Calculated properties

## CaF2 (space group P42/mnm)
DFT-HSE06 results
calculated band gap: 8.84 eV
lab value: CaF2 (Fm-3m): band gap = 12.6 eV

## Ba$_2$CuWSe$_6$ (space group I4/m)
DFT-PBEsol results
calculated band gap: 0.00 eV

## In$_4$PAsSb$_2$ (space group R3m), under +1.5% shear between [1-100] and [0001]
DFT-PBEsol results
calculated band gap: 0.00 eV

## SnGeO4 (space group Cmmm), on the lattice of TiGeO4
DFT-HSE06 results
calculated band gap: 4.01 eV